formula; symmetry; system; functional; remark; isotropic component of the ¹⁷⁷Hf hyperfine tensor [MHz]; ¹⁷⁷Hf dipolar HFC A_dip (A∥ = A_iso + 2A_dip) [MHz]
ferroelectric orthorhombic HfO2; -; pair made of an yttrium dopant on a hafnium site and a zirconium dopant on a hafnium site, charge +1, spin 1, about C1 symmetry, nucleus: Hf with 7 O at 2.05 to 2.21 Å, 4.2 Å from the atom with the most spin; HSE; "the electron may be partly the host's own; the isotropic part lacks core polarization"; -11.2; 0.36
ordered Hf0.5Zr0.5O2; Pc; pair made of a lanthanum dopant on a hafnium site and a nitrogen dopant on an oxygen site, polar orthorhombic phase, Hf and Zr in alternate (001) planes, charge +1, spin 1/2, on the O site with 2 Hf and 2 Zr at a mean 2.19 Å, about C1 symmetry, nucleus: Hf with 6 O at 1.97 to 2.27 Å and 1 N at 2.15 Å, 2.15 Å from the atom with the most spin; DD-PBE0 on HSE06 geometries; "this charge is never the stable one; the isotropic part lacks core polarization"; -10.0; -0.26